compound	case	theory	remark	result
H-decorated V_Si near the Si4O5N2/Si(001) interface	3.4 Å into the Si from interface 1	HSE06	one site in one model	net spin moment (charge state +1) 0.00 μB; length of the H atom's shortest bond, to Si (charge state +1) 1.491 Å; intrinsic atomic orbital (IAO) charge of the H atom (charge state +1) -0.10 e
Ga vacancy near the interface of coherently strained Al0.25Ga0.75N on GaN(0001)	3.5 Å into the Al0.25Ga0.75N from interface 2, the N face, (000-1), of GaN against Al0.25Ga0.75N, at a site bonded to 4 N	HSE06	one site in one model; the defect moves or rebonds away from this site	net spin moment (charge state +3) 0.00 μB; shortest distance across the vacancy, N-N (charge state +3) 1.26 Å
silicon vacancy near the interface of SiO2 with the two polar faces of 4H-SiC in model 4	1.3 Å into the 4H-SiC from interface 2, the C face, (000-1), of 4H-SiC against SiO2, at a site bonded to 4 C	HSE06	one site in one model; the defect moves or rebonds away from this site	net spin moment (charge state -1) 1 μB; shortest distance across the vacancy, C-C (charge state -1) 1.57 Å; largest Hirshfeld spin of one atom, on C (charge state -1) 0.49 μB
O interstitial defect near the SiO2–GaN(1-100) interface	5.4 Å into the GaN from interface 1, bonded to 4 Ga at charge +2, bonded to 1 Ga + 1 N at charge 0	HSE06	one site in one model; the defect moves or rebonds away from this site	net spin moment (charge state +2) 2 μB; length of the O atom's shortest bond, to Ga (charge state +2) 1.956 Å; intrinsic atomic orbital (IAO) charge of the O atom (charge state +2) -0.70 e; largest Hirshfeld spin of one atom, on N (charge state +2) 0.76 μB
Si substituting for Hf near the a-HfO2/a-SiO2 interface	0.3 Å into the amorphous HfO2 from interface 2, at a site bonded to 7 O	HSE06	one site in one model	net spin moment (charge state -2) 0.00 μB; length of the Si atom's shortest bond, to O (charge state -2) 1.811 Å; intrinsic atomic orbital (IAO) charge of the Si atom (charge state -2) 0.83 e
a-Y2O3/a-SiO2 interface with a nearby oxygen vacancy	2.7 Å into the amorphous Y2O3 from interface 1, at a site bonded to 4 Y	HSE06	one site in one model	net spin moment (charge state -2) 0.00 μB; shortest distance across the vacancy, Y-Y (charge state -2) 3.62 Å
a regular O atom (as a self-trapping site) near the interface of amorphous HfO2 on amorphous InGaZn4O7	3.6 Å into the amorphous HfO2 from interface 2, at a site bonded to 3 Hf	HSE06	one site in one model	net spin moment (charge state +2) 0.00 μB
As dangling bond (backed by two Ga and one As) with O in place of the As near the interface of Al2O3 on As-terminated GaAs(001)	1.2 Å into the GaAs from interface 2, the lower As-terminated (001) face of GaAs against Al2O3	HSE06	one site in one model; the defect moves or rebonds away from this site	net spin moment (charge state +1) 1 μB; length of the O atom's shortest bond, to Al (charge state +1) 1.727 Å; intrinsic atomic orbital (IAO) charge of the O atom (charge state +1) -0.85 e; largest Hirshfeld spin of one atom, on As (charge state +1) 0.59 μB
a-HfO2/a-Al2O3 interface with a nearby oxygen vacancy	1.9 Å into the amorphous Al2O3 from interface 1, at a site bonded to 3 Al	HSE06	one site in one model	net spin moment (charge state 0) 0.00 μB; shortest distance across the vacancy, Al-Al (charge state 0) 2.60 Å
Zn substituting for Al near the a-Al2O3/a-InGa3Zn2O8 interface	1.3 Å into the amorphous Al2O3 from interface 2, at a site bonded to 4 O	HSE06	one site in one model	net spin moment (charge state -1) 0.00 μB; length of the Zn atom's shortest bond, to O (charge state -1) 1.873 Å; intrinsic atomic orbital (IAO) charge of the Zn atom (charge state -1) 1.54 e
interstitial O near the a-ZrO2/a-Al2O3 interface	2.6 Å into the amorphous Al2O3 from interface 2, bonded to 2 Al + 1 O at charge +2, bonded to 3 Al at charge -2	HSE06	one site in one model	net spin moment (charge state +2) 0.00 μB; length of the O atom's shortest bond, to O (charge state +2) 1.402 Å; intrinsic atomic orbital (IAO) charge of the O atom (charge state +2) -0.42 e
As in the Si dangling-bond site backed by two Si and one O, near the interface between HfO2 and Si(001)	0.6 Å into the Si from interface 2, the lower (001) face of Si against HfO2	HSE06	one site in one model	net spin moment (charge state 0) 0.00 μB; length of the As atom's shortest bond, to O (charge state 0) 1.795 Å; intrinsic atomic orbital (IAO) charge of the As atom (charge state 0) 0.38 e
a Ga dangling bond (backed by three N) with added H near the interface of Si3N4 on the polar faces of GaN	0.6 Å into the GaN from interface 1, the Ga face, (0001), of GaN against Si3N4	HSE06	one site in one model; the passivant doesn't stay bonded at the defect; the defect moves or rebonds away from this site	net spin moment (charge state -1) 1 μB; largest Hirshfeld spin of one atom, on N (charge state -1) 0.45 μB
N replacing O, plus added H, near the interface of an amorphous Al2O3 layer on amorphous InGaZn4O7	6.4 Å into the amorphous InGaZn4O7 from interface 1	HSE06	one site in one model	net spin moment (charge state +5) 1 μB; largest Hirshfeld spin of one atom, on N (charge state +5) 0.60 μB
Sn replacing In, plus added F, near the interface of an amorphous HfO2 layer on amorphous In2O3	0.3 Å into the amorphous In2O3 from interface 1	HSE06	one site in one model	net spin moment (charge state +1) 1 μB; largest Hirshfeld spin of one atom, on O (charge state +1) 0.54 μB
an O vacancy near the interface of amorphous Al2O3 on bixbyite In2O3(001)	0.1 Å into the bixbyite In2O3 from interface 2, at a site bonded to 1 Al + 2 In	HSE06	one site in one model	net spin moment (charge state +2) 0.00 μB; shortest distance across the vacancy, Al-In (charge state +2) 3.73 Å